Relaxed structures from a DFT study of Cu(hfac)(cod) adsorbed on Al-terminated θ-CuAl2(001) precovered with 1.6 hfac per nm²

They can include metastable forms and reference structures, such as a clean host or a free molecule. Learned potentials proposed many of the starting structures, and made any amorphous part.

A slab (Al80C28Cu31F24H16O8), relaxed in rev-vdW-DF2 with the first 60 atoms held:
187
Lattice="13.5152 0 0 0 13.5152 0 0 0 30" pbc="T T F"
Al 2.275 0.068 6
Al 5.474 0.428 6
Al 13.447 2.275 6
Al 3.131 2.635 6
Al 7.681 2.771 6
Al 10.88 3.131 6
Al 5.338 4.978 6
Al 8.537 5.338 6
Al 13.087 5.474 6
Al 2.771 5.834 6
Al 10.744 7.681 6
Al 0.428 8.041 6
Al 4.978 8.177 6
Al 8.177 8.537 6
Al 2.635 10.384 6
Al 5.834 10.744 6
Al 10.384 10.88 6
Al 0.068 11.24 6
Al 8.041 13.087 6
Al 11.24 13.447 6
Cu 0 0 7.218
Cu 9.461 1.352 7.218
Cu 5.406 2.703 7.218
Cu 1.352 4.055 7.218
Cu 10.812 5.406 7.218
Cu 6.758 6.758 7.218
Cu 2.703 8.109 7.218
Cu 12.164 9.461 7.218
Cu 8.109 10.812 7.218
Cu 4.055 12.164 7.218
Al 3.987 0.924 8.435
Al 7.186 1.284 8.435
Al 11.736 1.419 8.435
Al 1.419 1.779 8.435
Al 9.393 3.627 8.435
Al 12.591 3.987 8.435
Al 3.627 4.122 8.435
Al 6.826 4.482 8.435
Al 1.284 6.33 8.435
Al 4.482 6.69 8.435
Al 9.033 6.826 8.435
Al 12.232 7.186 8.435
Al 6.69 9.033 8.435
Al 9.889 9.393 8.435
Al 0.924 9.529 8.435
Al 4.122 9.889 8.435
Al 12.096 11.736 8.435
Al 1.779 12.096 8.435
Al 6.33 12.232 8.435
Al 9.529 12.591 8.435
Cu 0 0 9.653
Cu 9.461 1.352 9.653
Cu 5.406 2.703 9.653
Cu 1.352 4.055 9.653
Cu 10.812 5.406 9.653
Cu 6.758 6.758 9.653
Cu 2.703 8.109 9.653
Cu 12.164 9.461 9.653
Cu 8.109 10.812 9.653
Cu 4.055 12.164 9.653
Al 10.962 3.088 10.712
Al 2.763 5.868 10.743
Al 10.404 10.906 10.741
Al 2.295 0.079 10.807
Al 5.476 0.453 10.819
Al 13.491 2.239 10.845
Al 5.283 5.028 10.777
Al 8.553 5.266 10.757
Al 13.092 5.538 10.842
Al 10.74 7.705 10.848
Al 4.976 8.197 10.816
Al 8.149 8.58 10.825
Al 2.646 10.387 10.838
Al 5.8 10.69 10.836
Al 0.066 11.208 10.835
Al 3.165 2.633 10.911
Al 7.703 2.66 10.877
Al 0.432 8.075 10.922
Al 8.035 13.096 10.872
Al 11.292 13.412 10.934
Cu 9.537 1.274 12.128
Cu 1.3 4.101 12.085
Cu 10.838 5.376 12.097
Cu 6.809 6.806 12.075
Cu 2.664 8.19 12.106
Cu 4.056 12.113 12.143
Cu 0.053 13.463 12.075
Cu 5.454 2.814 12.175
Cu 12.191 9.404 12.16
Cu 7.99 10.84 12.194
Al 6.969 4.535 12.866
Al 3.614 4.415 13.042
Al 9.157 6.951 13.01
Al 1.731 11.949 13.046
Al 6.295 12.438 12.99
Al 1.507 1.695 13.105
Al 9.714 3.491 13.083
Al 12.524 3.79 13.118
Al 9.961 9.619 13.143
Al 9.715 12.434 13.08
Al 3.98 0.898 13.184
Al 1.538 6.315 13.185
Al 4.556 6.915 13.157
Al 12.096 7.094 13.292
Al 11.885 1.221 13.404
Al 0.844 9.457 13.445
Al 12.297 11.629 13.38
Al 7.37 8.824 13.595
Al 3.841 9.88 13.559
O 8.216 3.933 14.085
O 6.613 0.293 14.212
Al 8.305 1.056 14.215
O 0.18 6.891 14.327
O 4.811 8.372 14.306
C 6.118 2.695 14.363
C 5.546 1.282 14.515
Cu 1.265 3.914 14.457
O 11.06 7.206 14.787
C 7.573 2.843 14.865
H 5.444 3.385 14.901
O 9.299 13.162 14.87
O 12.047 0.456 14.996
C 0.399 8.156 15.079
O 3.917 10.745 15.118
F 6.216 6.119 15.197
C 5.989 8.549 15.18
C 12.19 12.601 15.305
F 2.527 7.134 15.477
F 1.064 12.905 15.519
C 11.494 7.995 15.789
C 5.071 0.963 15.922
C 12.742 8.476 15.929
F 4.334 13.338 15.907
H 0.504 1.52 15.968
H 11.264 2.84 15.977
H 2.388 3.065 15.97
C 6.145 7.249 15.993
C 1.581 7.968 16.026
C 9.766 12.462 15.971
C 11.053 12.109 16.125
C 13.467 12.366 16.109
C 5.685 9.56 16.222
C 4.646 10.418 16.188
C 7.755 3.267 16.347
H 11.199 5.187 16.304
F 9.394 8.983 16.277
F 2.166 9.145 16.296
F 0.2 11.039 16.253
F 4.25 1.949 16.387
F 7.595 11.634 16.351
F 8.538 4.362 16.483
C 1.475 3.298 16.555
C 11.913 3.276 16.745
F 7.256 7.267 16.741
F 6.051 0.796 16.834
F 5.091 7.012 16.814
C 10.439 8.284 16.826
H 12.943 9.084 16.807
C 0.64 2.096 16.893
C 11.884 4.602 16.924
H 2.255 5.217 16.876
F 6.585 3.546 16.975
H 11.269 11.455 16.973
C 8.702 12.121 16.976
F 8.361 2.275 17.058
C 1.47 4.513 17.162
F 1.284 7.425 17.235
H 6.228 9.458 17.162
F 9.917 7.145 17.335
F 3.022 11.669 17.425
F 13.435 12.861 17.376
H 12.256 1.333 17.518
C 12.758 2.308 17.514
C 4.193 11.009 17.527
H 1.245 1.448 17.555
H 12.731 6.425 17.589
F 8.314 13.219 17.669
C 12.663 5.389 17.94
F 10.909 9.016 17.861
F 9.109 11.209 17.88
F 5.109 11.848 18.075
C 0.578 4.905 18.303
F 4.005 10.015 18.446
H 12.837 2.614 18.565
H 12.083 5.439 18.881
H 1.065 5.716 18.861
H 0.516 4.053 18.993

A slab (Al80C28Cu31F24H16O8), relaxed in rev-vdW-DF2 with the first 60 atoms held:
187
Lattice="13.5152 0 0 0 13.5152 0 0 0 30" pbc="T T F"
Al 2.275 0.068 6
Al 5.474 0.428 6
Al 13.447 2.275 6
Al 3.131 2.635 6
Al 7.681 2.771 6
Al 10.88 3.131 6
Al 5.338 4.978 6
Al 8.537 5.338 6
Al 13.087 5.474 6
Al 2.771 5.834 6
Al 10.744 7.681 6
Al 0.428 8.041 6
Al 4.978 8.177 6
Al 8.177 8.537 6
Al 2.635 10.384 6
Al 5.834 10.744 6
Al 10.384 10.88 6
Al 0.068 11.24 6
Al 8.041 13.087 6
Al 11.24 13.447 6
Cu 0 0 7.218
Cu 9.461 1.352 7.218
Cu 5.406 2.703 7.218
Cu 1.352 4.055 7.218
Cu 10.812 5.406 7.218
Cu 6.758 6.758 7.218
Cu 2.703 8.109 7.218
Cu 12.164 9.461 7.218
Cu 8.109 10.812 7.218
Cu 4.055 12.164 7.218
Al 3.987 0.924 8.435
Al 7.186 1.284 8.435
Al 11.736 1.419 8.435
Al 1.419 1.779 8.435
Al 9.393 3.627 8.435
Al 12.591 3.987 8.435
Al 3.627 4.122 8.435
Al 6.826 4.482 8.435
Al 1.284 6.33 8.435
Al 4.482 6.69 8.435
Al 9.033 6.826 8.435
Al 12.232 7.186 8.435
Al 6.69 9.033 8.435
Al 9.889 9.393 8.435
Al 0.924 9.529 8.435
Al 4.122 9.889 8.435
Al 12.096 11.736 8.435
Al 1.779 12.096 8.435
Al 6.33 12.232 8.435
Al 9.529 12.591 8.435
Cu 0 0 9.653
Cu 9.461 1.352 9.653
Cu 5.406 2.703 9.653
Cu 1.352 4.055 9.653
Cu 10.812 5.406 9.653
Cu 6.758 6.758 9.653
Cu 2.703 8.109 9.653
Cu 12.164 9.461 9.653
Cu 8.109 10.812 9.653
Cu 4.055 12.164 9.653
Al 8.243 8.506 10.721
Al 0.119 11.213 10.746
Al 3.126 2.618 10.784
Al 7.71 2.82 10.83
Al 8.537 5.33 10.843
Al 13.091 5.478 10.816
Al 2.76 5.827 10.794
Al 10.792 7.666 10.806
Al 4.985 8.161 10.832
Al 10.45 10.966 10.799
Al 7.943 13.125 10.771
Al 2.286 0.096 10.852
Al 5.376 0.443 10.935
Al 10.866 3.147 10.867
Al 5.322 4.98 10.878
Al 0.447 8.01 10.93
Al 2.659 10.351 10.857
Al 5.81 10.735 10.85
Al 11.3 0.05 10.955
Al 13.434 2.274 10.96
Cu 1.336 4.04 12.126
Cu 10.738 5.456 12.082
Cu 6.789 6.698 12.056
Cu 8.107 10.886 12.146
Cu 4.027 12.17 12.117
Cu 0.047 13.509 12.102
Cu 9.467 1.362 12.166
Cu 5.476 2.706 12.156
Cu 2.748 8.093 12.212
Cu 12.172 9.39 12.152
Al 9.783 9.263 12.902
Al 7.181 1.141 13.018
Al 6.766 8.924 13
Al 9.683 12.553 12.981
Al 3.674 4.07 13.072
Al 1.751 11.892 13.071
Al 4.222 9.863 13.2
Al 12.495 11.58 13.219
Al 1.462 1.789 13.309
Al 9.653 3.567 13.349
Al 12.594 4.303 13.254
Al 8.933 6.73 13.322
Al 3.989 0.961 13.398
Al 6.805 4.543 13.351
Al 2.011 6.088 13.428
Al 4.7 6.824 13.406
Al 0.851 9.304 13.396
Al 6.197 11.799 13.375
Al 11.708 7.27 13.499
Al 11.907 1.525 13.567
O 12.905 5.994 14.16
O 11.086 12.277 14.238
O 6.479 13.387 14.283
O 0.155 1.718 14.733
O 5.227 10.89 14.74
C 0.596 6.426 14.879
C 11.462 0.012 14.989
C 5.292 0.396 15.008
O 6.342 5.111 15.015
O 8.74 6.836 15.154
O 11.645 8.082 15.192
F 6.79 2.226 15.251
Cu 8.576 4.642 15.251
C 5.66 6.326 15.282
C 0.505 7.893 15.291
F 9.092 0.195 15.38
F 9.092 9.71 15.497
C 0.132 0.809 15.728
C 6.467 7.467 15.744
C 7.809 7.667 15.694
C 12.783 8.406 15.706
C 4.6 11.59 15.735
F 0.909 4.262 15.842
C 12.694 13.372 15.818
C 5.839 1.474 15.92
H 1.369 8.217 15.878
C 4.607 12.924 15.864
C 10.329 0.201 15.984
F 3.047 9.839 15.987
F 3.861 4.96 16.084
C 0.606 5.558 16.143
H 5.894 8.249 16.244
C 4.561 6.096 16.314
F 3.684 7.151 16.282
F 2.298 1.538 16.41
F 4.884 2.316 16.35
C 8.399 8.895 16.372
F 10.457 1.39 16.622
F 11.752 10.372 16.578
H 10.609 3.882 16.708
F 12.895 5.525 16.742
C 3.869 10.693 16.692
H 12.714 12.675 16.658
H 4.048 13.346 16.7
H 8.574 2.741 16.84
C 12.691 9.439 16.832
C 1.11 1.054 16.857
F 7.462 9.682 16.939
F 10.256 12.757 16.941
F 6.483 1.002 17.021
F 0.35 10.078 17.041
F 1.477 5.979 17.076
C 8.581 3.762 17.235
C 9.787 4.411 17.206
H 10.366 6.474 17.235
F 9.288 8.561 17.334
F 4.708 9.896 17.4
H 6.465 3.775 17.476
F 4.985 6.018 17.607
F 3.103 11.359 17.569
F 1.358 13.451 17.57
F 0.608 1.981 17.712
C 10.222 5.644 17.946
C 7.35 4.159 17.998
H 7.226 5.245 18.025
F 12.351 8.811 17.984
H 11.233 5.418 18.323
H 8.389 6.457 18.833
C 9.379 6.107 19.148
H 7.371 2.478 19.358
C 7.35 3.58 19.424
H 9.882 6.996 19.56
H 6.377 3.819 19.895
C 9.296 5.06 20.232
C 8.462 4.016 20.335
H 10.046 5.161 21.023
H 8.59 3.375 21.214

A slab (Al80C28Cu31F24H16O8), relaxed in rev-vdW-DF2 with the first 60 atoms held:
187
Lattice="13.5152 0 0 0 13.5152 0 0 0 35" pbc="T T F"
Al 2.275 0.068 6
Al 5.474 0.428 6
Al 13.447 2.275 6
Al 3.131 2.635 6
Al 7.681 2.771 6
Al 10.88 3.131 6
Al 5.338 4.978 6
Al 8.537 5.338 6
Al 13.087 5.474 6
Al 2.771 5.834 6
Al 10.744 7.681 6
Al 0.428 8.041 6
Al 4.978 8.177 6
Al 8.177 8.537 6
Al 2.635 10.384 6
Al 5.834 10.744 6
Al 10.384 10.88 6
Al 0.068 11.24 6
Al 8.041 13.087 6
Al 11.24 13.447 6
Cu 0 0 7.218
Cu 9.461 1.352 7.218
Cu 5.406 2.703 7.218
Cu 1.352 4.055 7.218
Cu 10.812 5.406 7.218
Cu 6.758 6.758 7.218
Cu 2.703 8.109 7.218
Cu 12.164 9.461 7.218
Cu 8.109 10.812 7.218
Cu 4.055 12.164 7.218
Al 3.987 0.924 8.435
Al 7.186 1.284 8.435
Al 11.736 1.419 8.435
Al 1.419 1.779 8.435
Al 9.393 3.627 8.435
Al 12.591 3.987 8.435
Al 3.627 4.122 8.435
Al 6.826 4.482 8.435
Al 1.284 6.33 8.435
Al 4.482 6.69 8.435
Al 9.033 6.826 8.435
Al 12.232 7.186 8.435
Al 6.69 9.033 8.435
Al 9.889 9.393 8.435
Al 0.924 9.529 8.435
Al 4.122 9.889 8.435
Al 12.096 11.736 8.435
Al 1.779 12.096 8.435
Al 6.33 12.232 8.435
Al 9.529 12.591 8.435
Cu 0 0 9.653
Cu 9.461 1.352 9.653
Cu 5.406 2.703 9.653
Cu 1.352 4.055 9.653
Cu 10.812 5.406 9.653
Cu 6.758 6.758 9.653
Cu 2.703 8.109 9.653
Cu 12.164 9.461 9.653
Cu 8.109 10.812 9.653
Cu 4.055 12.164 9.653
Al 5.458 0.436 10.811
Al 3.1 2.666 10.828
Al 7.664 2.811 10.767
Al 10.899 3.133 10.816
Al 5.273 5.003 10.799
Al 4.966 8.195 10.789
Al 8.258 8.504 10.81
Al 2.576 10.414 10.77
Al 10.441 11.006 10.806
Al 7.998 13.131 10.752
Al 2.256 0.067 10.877
Al 13.455 2.262 10.862
Al 8.529 5.341 10.851
Al 13.098 5.453 10.875
Al 2.742 5.836 10.932
Al 10.81 7.646 10.92
Al 0.41 8.024 10.853
Al 5.826 10.758 10.85
Al 0.029 11.263 10.85
Al 11.272 0.085 11.017
Cu 13.509 13.491 12.03
Cu 9.46 1.465 12.149
Cu 5.326 2.676 12.07
Cu 10.815 5.392 12.106
Cu 6.725 6.781 12.143
Cu 2.668 8.113 12.127
Cu 12.159 9.465 12.141
Cu 1.37 4.044 12.172
Cu 8.153 10.854 12.175
Cu 4.052 12.185 12.168
Al 6.592 9.151 13.019
Al 9.864 9.288 12.994
Al 3.885 0.923 13.066
Al 12.447 3.776 13.075
Al 1.006 9.705 13.064
Al 6.424 12.516 13.066
Al 9.443 12.738 13.091
Al 7.238 1.571 13.232
Al 9.117 3.736 13.153
Al 6.367 4.541 13.245
Al 1.176 6.36 13.192
Al 3.997 9.984 13.151
Al 1.373 1.753 13.283
Al 8.862 6.528 13.31
Al 12.202 7.187 13.394
Al 4.605 7.327 13.389
Al 12.403 11.588 13.4
Al 1.754 12.31 13.487
Al 3.506 3.603 13.586
Al 12.215 1.282 13.907
O 10.804 12.269 14.192
O 4.808 4.763 14.327
O 9.615 7.909 14.308
O 9.024 5.167 14.611
O 0.424 1.152 14.767
C 4.377 6.016 14.965
C 10.873 7.535 15.022
C 11.636 13.198 15.052
C 0.742 13.28 15.114
O 2.584 3.58 15.167
C 12.969 12.458 15.184
F 10.953 9.892 15.385
C 2.986 5.921 15.513
C 9.923 5.274 15.642
C 2.293 4.756 15.694
F 6.629 6.291 15.742
F 9.94 2.932 15.792
C 10.759 6.304 15.831
F 13.496 4.187 15.911
H 2.631 6.813 16.032
C 11.176 8.678 15.979
H 12.992 11.733 16.013
F 9.541 0.201 16.065
C 5.32 6.275 16.141
F 2.677 0.502 16.297
C 10.843 13.37 16.326
F 12.473 8.651 16.378
C 1.515 13.318 16.416
C 9.858 4.084 16.553
C 1.052 4.718 16.577
H 11.441 6.239 16.681
F 5.055 7.482 16.698
F 1.849 12.046 16.794
F 0.675 5.948 17.007
F 11.382 0.826 17.097
F 5.234 5.341 17.113
F 10.414 8.678 17.099
F 10.775 12.244 17.093
F 8.676 4.01 17.206
F 0.831 0.356 17.447
F 10.846 4.049 17.457
F 1.264 3.944 17.656
H 0.916 10.505 18.917
H 12.051 10.86 19.087
H 12.499 12.775 19.195
H 12.343 9.19 19.537
H 12.638 0.839 19.943
C 12.498 10.228 19.868
C 0.512 10.463 19.946
C 12.605 13.276 20.164
H 0.972 9.579 20.415
H 10.454 13.212 20.436
C 0.976 11.67 20.722
C 0.377 12.872 20.823
C 11.36 13.014 21.041
C 11.738 10.427 21.171
H 1.929 11.542 21.245
H 0.856 0.111 21.456
H 11.298 9.519 21.597
C 11.237 11.639 21.657
H 11.335 0.235 21.862
H 10.452 11.57 22.421
Cu 12.873 11.122 22.691
O 0.698 9.823 23.287
F 3.328 8.87 23.352
O 13.202 12.422 24.109
C 1.485 10.075 24.245
C 2.548 8.975 24.459
F 1.961 7.776 24.662
C 0.618 12.271 24.951
C 1.514 11.2 25.081
F 1.141 1.057 25.226
F 3.364 9.218 25.509
H 2.26 11.242 25.867
C 0.758 13.468 25.916
F 13.092 0.226 26.508
F 1.673 13.262 26.891

A slab (Al80C15Cu30F18H3O6), relaxed in rev-vdW-DF2 with the first 60 atoms held:
152
Lattice="13.5152 0 0 0 13.5152 0 0 0 30" pbc="T T F"
Al 2.275 0.068 6
Al 5.474 0.428 6
Al 13.447 2.275 6
Al 3.131 2.635 6
Al 7.681 2.771 6
Al 10.88 3.131 6
Al 5.338 4.978 6
Al 8.537 5.338 6
Al 13.087 5.474 6
Al 2.771 5.834 6
Al 10.744 7.681 6
Al 0.428 8.041 6
Al 4.978 8.177 6
Al 8.177 8.537 6
Al 2.635 10.384 6
Al 5.834 10.744 6
Al 10.384 10.88 6
Al 0.068 11.24 6
Al 8.041 13.087 6
Al 11.24 13.447 6
Cu 0 0 7.218
Cu 9.461 1.352 7.218
Cu 5.406 2.703 7.218
Cu 1.352 4.055 7.218
Cu 10.812 5.406 7.218
Cu 6.758 6.758 7.218
Cu 2.703 8.109 7.218
Cu 12.164 9.461 7.218
Cu 8.109 10.812 7.218
Cu 4.055 12.164 7.218
Al 3.987 0.924 8.435
Al 7.186 1.284 8.435
Al 11.736 1.419 8.435
Al 1.419 1.779 8.435
Al 9.393 3.627 8.435
Al 12.591 3.987 8.435
Al 3.627 4.122 8.435
Al 6.826 4.482 8.435
Al 1.284 6.33 8.435
Al 4.482 6.69 8.435
Al 9.033 6.826 8.435
Al 12.232 7.186 8.435
Al 6.69 9.033 8.435
Al 9.889 9.393 8.435
Al 0.924 9.529 8.435
Al 4.122 9.889 8.435
Al 12.096 11.736 8.435
Al 1.779 12.096 8.435
Al 6.33 12.232 8.435
Al 9.529 12.591 8.435
Cu 0 0 9.653
Cu 9.461 1.352 9.653
Cu 5.406 2.703 9.653
Cu 1.352 4.055 9.653
Cu 10.812 5.406 9.653
Cu 6.758 6.758 9.653
Cu 2.703 8.109 9.653
Cu 12.164 9.461 9.653
Cu 8.109 10.812 9.653
Cu 4.055 12.164 9.653
Al 8.551 5.304 10.746
Al 2.282 0.099 10.848
Al 3.121 2.612 10.781
Al 7.715 2.786 10.76
Al 10.923 3.119 10.789
Al 13.105 5.491 10.825
Al 2.759 5.83 10.786
Al 10.796 7.671 10.841
Al 4.983 8.213 10.776
Al 8.224 8.519 10.76
Al 2.635 10.378 10.837
Al 10.438 10.957 10.802
Al 0.103 11.22 10.754
Al 7.951 13.117 10.784
Al 11.302 0.013 10.941
Al 5.385 0.446 10.941
Al 5.307 4.954 10.852
Al 0.427 8.022 10.924
Al 5.815 10.766 10.865
Al 13.461 2.262 10.956
Cu 9.495 1.331 12.137
Cu 5.464 2.707 12.145
Cu 1.317 4.042 12.136
Cu 10.784 5.439 12.054
Cu 6.751 6.66 12.098
Cu 4.014 12.203 12.116
Cu 0.045 13.513 12.103
Cu 2.708 8.136 12.17
Cu 12.138 9.395 12.173
Cu 8.091 10.879 12.169
Al 7.211 1.194 13.011
Al 7.224 4.361 13.004
Al 6.667 8.919 12.994
Al 9.765 9.319 13.003
Al 9.678 12.547 13.005
Al 3.629 3.997 13.131
Al 4.532 6.633 13.076
Al 8.964 6.792 13.087
Al 1.75 11.912 13.079
Al 4.178 9.91 13.204
Al 12.487 11.598 13.231
Al 1.477 1.786 13.305
Al 9.821 3.519 13.284
Al 12.606 4.335 13.294
Al 6.198 11.894 13.346
Al 4.017 0.988 13.425
Al 1.915 6.118 13.36
Al 0.837 9.343 13.375
Al 11.917 1.52 13.539
Al 11.656 7.259 13.564
O 12.847 5.994 14.285
O 11.09 12.303 14.263
O 6.513 13.465 14.282
O 0.17 1.736 14.722
O 5.273 10.982 14.703
C 0.586 6.476 14.871
C 11.446 0.064 14.989
C 5.34 0.474 15.036
O 11.637 8.142 15.221
F 9.063 0.091 15.313
F 6.86 2.318 15.273
C 0.501 7.948 15.269
C 0.132 0.835 15.724
C 12.79 8.475 15.699
C 4.703 11.648 15.75
H 1.378 8.282 15.834
C 12.66 13.436 15.841
C 10.277 0.305 15.938
C 5.897 1.576 15.935
F 0.816 4.322 15.865
C 4.705 12.98 15.914
C 0.816 5.658 16.14
F 3.24 9.821 16.078
F 2.329 1.523 16.344
F 4.939 2.438 16.334
F 10.271 1.579 16.39
F 11.73 10.424 16.571
F 2.018 5.96 16.692
C 4.091 10.693 16.735
H 12.669 12.748 16.688
C 1.162 1.016 16.821
C 12.734 9.548 16.789
H 4.196 13.375 16.794
F 0.375 10.249 16.875
F 10.255 13.008 17.023
F 6.515 1.118 17.05
F 13.385 5.853 17.093
F 5.028 9.913 17.324
F 1.443 13.369 17.449
F 3.381 11.297 17.699
F 0.71 1.888 17.753
F 12.517 8.962 17.988
